Q: What does DFT (r2SCAN) give for the (102) surface plane of NaAgGa$_6$ (space group P4/mmm, No. 123)?
A: The surface energy is 0.73 J m-2.

Q: What does DFT (r2SCAN) give for the (110) surface plane of Ca$_6$Sn$_2$NF (space group Fm$\bar{3}$m, No. 225)?
A: The surface energy is 0.91 J m-2.

Q: What does DFT (r2SCAN) give for the (112) surface plane of Bi$_2$O$_2$S (space group I4/mmm, No. 139)?
A: The surface energy is 0.48 J m-2.

Task: estimate the hybrid DFT (HSE06) result for In$_3$VO$_6$ (space group R$\bar{3}$, No. 148).
Answer: computed E$_g$ (direct) 1.74 eV